Formula; Symmetry; Case; Functional; Result
FeMo3B4; Pm; -; HISS; "DOS within ~0.4 eV of EF 0.261 states/eV per atom; spin polarisation near the Fermi level -6.97 %; max. atomic spin moment ms 3.129 Bohr magnetons"
CoSe; P-3m1; neutral H interstitial defect, supercell size: 36 atoms; r²SCAN+rVV10; maximum displacement of a host atom from its unrelaxed position 0.168 angstrom
FeCo2Pt; P4mm; neutral C interstitial defect, vs. pure elements, 32 atoms/cell; DFT (PBEsol); formation enthalpy 0.56 eV
CoPt3Se8; R-3m; -; SG4; DOS within ~0.4 eV of EF 0.408 states/eV per atom